Within PBE+D3(BJ), Ga4SeS3 in P3m1 is found to have an electron effective mass m* of 0.18 m0.
A 2D sheet of SnPtS2Se2 (uniaxial ΔL/L_0 = +2% along the in-plane direction orthogonal to a shortest lattice vector) was studied in GLLB-SC, where its electron effective mass m* equals 0.50 m0.
Within GGA-PBEsol, Na2MoO4 in Fd-3m (+0.5% uniaxial strain along [001]) (remark: doubtful) is found to have an electron effective mass m* of 4.49 m0.
A 2D sheet of CsF (with the lattice vectors of TlF) was studied in vdW-DF-cx (remark: doubtful), where its electron effective mass m* equals 0.62 m0.
Within r²SCAN, MgCdSnGeO6 in R3 ((0001) in-plane biaxial strain of +3%) is found to have an electron effective mass m* of 0.24 m0.
Within GGA-PBEsol, ScGaAlN3 in I4mm ((001) in-plane biaxial strain of -2%) (remark: doubtful) is found to have an electron effective mass m* of 0.20 m0.
ordered WS0.5Se1.5 in C2/m ([010], [100] shear strain component = +3%) was studied in GFN1-xTB (tight binding) (remark: doubtful), where its electron effective mass m* equals 0.61 m0.
Within rev-vdW-DF2, LiInHf2O6 in Pmm2 (at a pressure of 3 GPa) is found to have an electron effective mass m* of 0.51 m0.
Within optB88-vdW, NbCl2Br2 in Cm is found to have an electron effective mass m* of 1.71 m0.
Ge2SbInS5 in P3m1 was studied in LDA (remark: doubtful), where its electron effective mass m* equals 0.73 m0.
MoWS2Se2 in P-6m2 was studied in LDA, where its electron effective mass m* equals 0.48 m0.
KCuAgI3 in Pmm2 was studied in GGA-PBE, where its electron effective mass m* equals 0.22 m0.